{"compound": "monoclinic Cr3Se4", "system": "+0.8% [010] uniaxial strain", "method": "PET-OMat-S (machine-learned potential)", "V/N [A^3/atom]": 20.1}
{"compound": "Ba2 O6 Sn1 Ti1", "space_group": "Fm-3m, No. 225", "method": "SevenNet-l3i5 (machine-learned potential)", "V/N [A^3/atom]": 13.9}
{"compound": "CdZnNb2S7", "space_group": "C2", "method": "PBEsol", "V/N [A^3/atom]": 23.1}
{"compound": "Ge9 Si1", "space_group": "Imm2, No. 44", "system": "-0.5% equibiaxial strain in (100)", "method": "SevenNet-l3i5 (machine-learned potential)", "V/N [A^3/atom]": 23.2}
{"compound": "lithium hexafluoroarsenate(V) (LiAsF6)", "space_group": "R-3, No. 148", "method": "PBEsol", "remark": "doubtful", "V/N [A^3/atom]": 12.3}
{"compound": "Eu1 Ge1 N2", "space_group": "P3m1, No. 156", "method": "PBEsol", "V/N [A^3/atom]": 15.4}
{"compound": "Co1 Cu1 Ni2", "space_group": "P4mm, No. 99", "system": "-3% equibiaxial strain in (001)", "method": "MACE-MPA-0 (machine-learned potential)", "V/N [A^3/atom]": 10.9}
{"compound": "Ge1 Si1", "space_group": "P21, No. 4", "method": "PET-OMat-S (machine-learned potential)", "V/N [A^3/atom]": 22.0}